According to DFT (PBE), a two-dimensional structure of PtSTe (remark: doubtful) has an electron affinity (EA) of 5.38 eV.

According to rev-vdW-DF2, the (110) surface plane of zinc-blende indium antimonide (space group F-43m, #216) (11.5 Å film) has an electron affinity (EA) of 4.19 eV. Experimentally, it has an electron affinity of 4.59 eV (single crystal, (110) face, photoelectric threshold minus gap).

At the HSE06@PBE level, the (110) surface plane of rock-salt sodium chloride (4.0 Å film) shows an electron affinity (EA) of 1.76 eV. Experimentally, NaCl (Fm-3m) has an electron affinity of 0.5 eV (single crystal, from Ag vacuum threshold minus Ag contact barrier, internal photoemission threshold).

According to RPBE, the (110) surface plane of zinc-blende indium arsenide (8.8 Å film) has an electron affinity (EA) of 4.00 eV. In experiments on it, the electron affinity is 4.9 eV (single crystal, (110) face, photoelectric threshold minus gap).